Relaxed structures from a DFT study of the gas-phase abstraction RhH(CO)4 + F → Rh(CO)4 + HF

They can include metastable forms and fragments. Learned potentials proposed many of the starting structures.

The reactants' complex (4 C, 1 F, 1 H, 4 O and 1 Rh atoms, doublet), relaxed in ωB97X-D3(BJ):
11
pbc="F F F"
Rh 0.117 -0.024 -0.074
C -1.811 -0.708 -0.45
O -2.873 -1.003 -0.686
C 1.045 -0.585 -1.851
O 1.773 -0.725 -2.702
C 0.753 -1.384 1.088
O 1.172 -2.194 1.767
C -0.721 1.642 1.663
O -0.496 2.687 2.024
H 1.491 0.643 0.255
F -0.45 1.652 -1.033
